Calculated properties

- cubic BN (boron nitride) (space group F-43m, cubic), point defect Mn_B, charge +1, spin 1/2, about D2d symmetry, nucleus: B with 4 N at 1.55 to 1.57 Å, 4.44 Å from the atom with the most spin, mean of 4 alike: DD-PBE0 on HSE06 geometries ¹¹B Fermi contact term A_iso 0.35 MHz, ¹¹B anisotropic hyperfine constant b (A∥ = a + 2b) 0.28 MHz, boron-11 quadrupole coupling constant (QCC) -0.16 MHz, Voronoi spin population of the atom 0.000 electrons